We ran DFT (PBEsol) on the point defect Cd_Ca in In₃AgAu₂YCa₂ (Cm, No. 8) (1-in-6 replacement) and found that its density of states within about 0.4 eV of the Fermi level is 0.472 states/eV per atom. When GaPdRuHf (I4̄m2, No. 119) is calculated with DFT (PBEsol), the density of states within about 0.4 eV of the Fermi level is 0.309 states/eV per atom.